Calculated properties

Formula	Symmetry	Case	Theory	Result
Mn$_2$Tl$_3$V$_3$O$_{14}$	#157	-	DFT-r2SCAN	largest local magnetic moment (spin contribution) 1.630 μ_B
Y$_2$ZnO$_4$	#160	-	MACE-MPA-0 (machine-learned potential)	V/N 14.9 Å³/atom
ordered Hf$_{0.5}$Zr$_{0.5}$N	#160	-	DFT-PBEsol	enthalpy of formation -1.58 eV per atom
LiAg$_3$Cl$_2$Br$_2$	#99	-2% uniaxial strain along [100]	PET-OMAD-S (machine-learned potential)	E$_{strain}$ 0.704 meV atom⁻¹; uniaxial stress σ (positive in tension) -0.560 GPa